Calculated properties

* Zr2MnCu(110) surface [P4/mmm], 6.8 Å thick film: hybrid DFT (HSE06) calculated electronic band gap 0.0 eV
* CuAl2-type Ta2Ni, point defect Ti_Ni, site fraction 1/8: DFT (r2SCAN) D(E) averaged from about 0.4 eV below to about 0.4 eV above E_F 0.872 states/eV per atom